{"compound": "amorphous HfO2 film surface with an areal OH density of 6.7/nm²", "system": "reaction O-H* + MoO2Cl2 → O-MoO2Cl* + HCl at a full inhibitor layer of bis(dimethylamino)dimethylsilane (bound by SiMe2(NMe2)2 + H* → SiC4H12N* + C2H7N; 1.7 per nm²), less one molecule per cell,, 1.19 nm² cell, gas at 10 Pa", "method": "transition-state theory on rev-vdW-DF2//r²SCAN+rVV10", "remark": "not checked against measurements; one patch of a glass that a learned potential made; with estimated vibrations", "Arrhenius-form activation energy for release of the gaseous product from the surface at 400 °C [eV]": 0.43, "log10(k_des/s⁻¹) of the gaseous product at 400 °C": 12.5}
{"compound": "methylated amorphous SiO2 (a model of SiOCH), with 2.8 Si-CH3 and 1.4 OH per nm²", "system": "reaction Mo(PhEt)2 → Mo(PhEt)* + PhEt (Mo(PhEt)2 = bis(ethylbenzene)molybdenum), 1.45 nm² cell, gas at 10 Pa", "method": "transition-state theory on r²SCAN+rVV10", "remark": "not checked against measurements; one patch of a glass that a learned potential made; the slab may have a lower form", "Arrhenius-form activation energy for release of the gaseous product from the surface at 250 °C [eV]": 0.63, "log10 of the prefactor of desorption of the gaseous product in s⁻¹ at 250 °C": 17.8, "log10(k_des/s⁻¹) of the gaseous product at 250 °C": 11.7}